Computed values

full-Heusler Pd2LiGe by PET-OMAD-S (machine-learned potential) => wavenumber of the lowest-lying optical phonon at the Brillouin zone centre (negative if imaginary) 132.5 cm⁻¹
rhombohedral Ga4In3P6As [R3m, no. 160] by PET-OMat-S (machine-learned potential) => wavenumber of the lowest-lying optical phonon at the Brillouin zone centre (negative if imaginary) 33.77 cm⁻¹
PbIrF6 [R-3] by SevenNet-l3i5 (machine-learned potential) => wavenumber of the lowest-lying optical phonon at the Brillouin zone centre (negative if imaginary) 69.25 cm⁻¹
monoclinic CdGe2O5 [C2/c, no. 15] by HSE06 => wavenumber of the lowest-lying optical phonon at the Brillouin zone centre (negative if imaginary) 20.81 cm⁻¹
tetragonal AuNiTi4 [P4/mmm, no. 123] by PBEsol => wavenumber of the lowest-lying optical phonon at the Brillouin zone centre (negative if imaginary) 84.25 cm⁻¹
tetragonal InNb5 [P4/mmm, no. 123], (001) in-plane biaxial strain of +2.4% by PBEsol => wavenumber of the lowest-lying optical phonon at the Brillouin zone centre (negative if imaginary) 91.32 cm⁻¹
tetragonal CdPbSe2 [P4/nmm, no. 129] by PBEsol => wavenumber of the lowest-lying optical phonon at the Brillouin zone centre (negative if imaginary) -32.07 cm⁻¹
8H-zinc sulfide, (11-20) in-plane biaxial strain of +1.6% by r²SCAN => wavenumber of the lowest-lying optical phonon at the Brillouin zone centre (negative if imaginary) 33.71 cm⁻¹, one-third of the trace of the high-frequency dielectric tensor 5.426, isotropically averaged refractive index n(λ → ∞) 2.329; vs observed: unstrained ZnS (F-43m): refractive index 2.26 (infrared ATR material); unstrained ZnS (phase not stated): electronic permittivity 5.07 (300 K)
cubic Ga4AsBi3 [P-43m, no. 215] by PBEsol => wavenumber of the lowest-lying optical phonon at the Brillouin zone centre (negative if imaginary) 33.98 cm⁻¹
rhombohedral MoNbTi6C4 [R3m, no. 160] by PBEsol => wavenumber of the lowest-lying optical phonon at the Brillouin zone centre (negative if imaginary) 185.2 cm⁻¹, ρph(300 K) in the ab plane 49.69 uOhm cm, phonon contribution to the c-axis resistivity at 300 K 56.26 uOhm cm, λ 0.492, mean free path of electrons at 300 K 2.894 nm
Ca2CuSi [Amm2] by PBEsol => wavenumber of the lowest-lying optical phonon at the Brillouin zone centre (negative if imaginary) 95.74 cm⁻¹, λ 0.236, mean free path of electrons at 300 K 8.719 nm
rhombohedral ordered In0.5Al0.5Sb [R3m, no. 160] by LDA => wavenumber of the lowest-lying optical phonon at the Brillouin zone centre (negative if imaginary) 30.14 cm⁻¹
Sr2NiCuP2 [P-6m2] by SevenNet-l3i5 (machine-learned potential) => wavenumber of the lowest-lying optical phonon at the Brillouin zone centre (negative if imaginary) 79.65 cm⁻¹
L12 InPt3, +3.6% [001] uniaxial strain, lateral dimensions fixed by PBEsol => wavenumber of the lowest-lying optical phonon at the Brillouin zone centre (negative if imaginary) 87.75 cm⁻¹
orthorhombic PdSb2 (palladium diantimonide) [Pnnm, no. 58], under uniaxial strain of +2.4% in the [010] direction by PBEsol => wavenumber of the lowest-lying optical phonon at the Brillouin zone centre (negative if imaginary) 68.44 cm⁻¹
orthorhombic IrPdGe2 [Pmc21, no. 26] by PBEsol => wavenumber of the lowest-lying optical phonon at the Brillouin zone centre (negative if imaginary) 79.51 cm⁻¹, λ 0.248, mean free path of electrons at 300 K 10.60 nm